Crystal; Symmetry; Case; Method; Remark; Magnetization M [μB per atom]
trigonal PdNi5 intermetallic; P-3m1, #164; -; HSE06 hybrid DFT; -; 0.75
monoclinic iron silicide Fe13Si2(001) surface; C2/m, #12; 14.0 Å film; DFT (PBEsol); -; 1.90
rhombohedral rubidium holmium sulfide RbHoS2(11-20) surface; R-3m, #166; 4.0 Å film; r2SCAN meta-GGA; not the ground state; 1.00
tetragonal Ru2CoCuAl4 intermetallic; P4mm, #99; (110) facet, 8.4 Å film; r2SCAN meta-GGA; -; 0.08
monoclinic Sc2Mn2CoAl intermetallic; C2/m, #12; -; AM05; -; 0.27
MnAg2Au6Cu2; C2/m; -; HISS; -; 0.42
monoclinic W2Co3Pt4 intermetallic; C2/m, #12; -; HSE06 hybrid DFT; -; 0.50
BaCuCoF6; C2; (100) surface, 8.4 Å film; HSE06 hybrid DFT; doubtful; 0.30
lithium thallium titanium chloride LiTl2TiCl6; -; (10-10) slab, about 12 Å thick (on the ordered crystal's own axes), with F for the outermost Cl; HSE06 hybrid DFT; -; 0.10
rhombohedral Fe2Co2Ni intermetallic; R3m, #160; (11-20) facet, 3.7 Å film; AM05; -; 1.98
CrZn4 intermetallic; -; (110) slab, about 13 Å thick ({210} on the underlying cubic axes), with Cd for the outermost Zn; r2SCAN meta-GGA; -; 0.74
trigonal Fe2Mn intermetallic; P-3m1, #164; -; PBEsol+SOC; -; 1.64
RbNiBr3; P63/mmc; (10-10) surface, 12.5 Å film; HISS; not the ground state; 0.40
AgSnCrSe3; Cmcm; (010) surface, 14.4 Å film; HSE06 hybrid DFT; -; 0.50
orthorhombic Mg2Sc3Ni2 intermetallic; Cmmm, #65; (110) facet, 10.8 Å film; DFT (PBEsol); -; 0.06
monoclinic zirconium vanadium telluride ZrV2Te6; C2/m, #12; nanosheet, 1 layer; r2SCAN meta-GGA; doubtful: the cells may differ in a second way, such as a distortion that only some of them made, so their differences needn't come from the stated change; 0.32
orthorhombic PuZnGa intermetallic; Imma, #74; -; TM; -; 1.78
triclinic manganese tantalum fluoride MnTa2F12; P-1, #2; nanosheet, 1 layer; r2SCAN+rVV10; -; 0.33
rhombohedral scandium manganese zinc nitride Sc6MnZnN2; R32, #155; -; WC; -; 0.33
orthorhombic iron boride FeB(100) surface; Cmcm, #63; 8.5 Å film; HSE06 hybrid DFT; -; 1.15
fcc Ni(111) surface; -; 10.0 Å film; DFT (PBEsol); -; 0.64
trigonal Mg2MnPd3 intermetallic; P-3m1, #164; (10-10) facet, 11.4 Å film; HSE06 hybrid DFT; not the ground state; 0.80
CoPt5Ni4; P4/mmm; (110) surface, 7.6 Å film; DFT (PBEsol); -; 0.62
tetragonal Mn5ZnGa4 intermetallic; P4/mmm, #123; (110) facet, 7.6 Å film; HSE03; -; 1.99
rhombohedral Mn3Ga4 intermetallic; R-3m, #166; -; r2SCAN meta-GGA; -; 1.14
cubic GdHg intermetallic; Pm-3m, #221; -; PBEsol+SOC; -; 3.69
tetragonal NpAsS(100) surface; P4/nmm, #129; 3.8 Å film; HSE06 hybrid DFT; -; 1.33
barium molybdenum fluoride BaMoF6; -; (11-20) slab, about 11 Å thick (on the ordered crystal's own axes); DFT (PBEsol); -; 0.25
orthorhombic europium nickel silicide EuNiSi2(001) surface; Cmcm, #63; 4.0 Å film; HSE06 hybrid DFT; not the ground state; 1.88
monoclinic manganese gallium oxide MnGa2O4(110) surface; C2/m, #12; 11.5 Å film; DFT (PBEsol); not the ground state; 0.71
rhombohedral NiCu intermetallic; R-3m, #166; (10-11) facet, 4.3 Å film; DFT-LDA; -; 0.24
SrCuMnTe3; P21/m; (001) surface, 9.0 Å film; HSE06 hybrid DFT; -; 0.69